{"compound": "LiSb3O4Cl2", "space_group": "Amm2", "system": "ion: Li, by: vacancy, directions: 1", "method": "a learned potential (on structures that it relaxed and DFT didn't)", "migration barrier for Li by vacancies along the easiest path, by a learned potential [eV]": 1.97}